Computed values

With RPA, on RPBE's structures, we obtain for Cu2 Rh1 Zr1(1 1 2) surface [No. 139] a RPA adsorption energy of H of -0.60 eV.

Calculations on Cu1 Te2 Ti1 [No. 11] with DFT (r2SCAN) yield a calculated band-gap energy of 0.00 eV.

With DFT (r2SCAN), we obtain for Ga2TeSe2 [I41md] a volumetric mass density of 4.84 g/cm3, a decomposition energy (negative if stable) of -18 meV/atom and a cohesive energy per atom of 3.22 eV/atom.

Calculations on Bi13O20 [I23] with r²SCAN+rVV10 yield a formation energy per atom of -1.31 eV/atom.

Calculations on Lu1 P1 Pt1 [No. 187] with DFT (r2SCAN) yield an atomic volume of 18.2 Å³/atom.

Calculations on Bi1 Sb1 Si1 Zn1 [No. 160] with DFT (PBEsol) yield an atomic volume of 28.8 Å³/atom.

Calculations on Sr3AlSb3 [Cmce] with G0W0@r²SCAN (with r²SCAN's spin-orbit coupling added) yield a calculated G0W0+SOC direct band gap of 1.18 eV and a calculated difference between the direct and fundamental band gaps (G0W0+SOC) of 0.00 eV.

Calculations on Gd3 O3 Sb1 [No. 12] with DFT (r2SCAN) yield a site magnetic moment (max.) of 6.86 μB, a spontaneous magnetization of 0.00 T and an energetic preference for ferromagnetism over the lowest-lying alternative ordering of -9 meV per magnetic atom.

Calculations on Ba2 N8 Si5 [No. 31] with DFT (r2SCAN) yield an atomic volume of 12.6 Å³/atom.

Calculations on Al7CrTa16O48 [Fmmm] with DFT (r2SCAN) yield a net magnetic moment μ of 0.00 μB/atom.

With DFT (r2SCAN), we obtain for F4 Ni1 Pb1 [No. 14] a volumetric mass density of 6.94 g/cm3, a decomposition energy (negative if stable) of 11 meV/atom and a cohesive energy per atom of 4.24 eV/atom.

Calculations on Cu32 Ga15 Sb1 Sc16 [No. 229] (treated as non-magnetic) with DFT (r2SCAN) yield a calculated band-gap energy of 0.00 eV.

With hybrid DFT (HSE06), we obtain for MgIrO4 [P2/c] a net magnetic moment μ of 0.00 μB/atom.

With evGW0, we obtain for Zn3MoN4 [Pmn21] a calculated band-gap energy of 3.55 eV.

Calculations on Ge3 Nb2 Ti3(11-22) surface [No. 193] with DFT (r2SCAN) yield an E_surf of 1.91 J m⁻².

With DFT (r2SCAN), we obtain for β-PdBi a volumetric mass density of 12.21 g/cm3, a cohesive energy per atom of 3.45 eV/atom and an electronic DOS g(EF) of 0.41 per eV per atom. In experiments on PdBi (sobolevskite, P63/mmc), the density is 11.88 g/cm³ (X-ray density).